DFT results

crystal	case	functional	remark	E(TS) − E(adsorbed reactants) [eV]	ETS (relative to separated reactants) [eV]	back-reaction barrier [eV]
α-cristobalite SiO₂(101) with 4.9 NH₂ per 100 Å²	etch step (*O)3Si(NH2) + H2O(g) → (*O)2Si(NH2)(OH) + *OH (H2O breaking the Si-O back bond), in-plane cell area of 1.63 nm²	RPBE//r²SCAN+rVV10	r2SCAN+rVV10 missed its lab check on barriers; the surface is metastable, as it has a lower form	1.75	1.65	1.24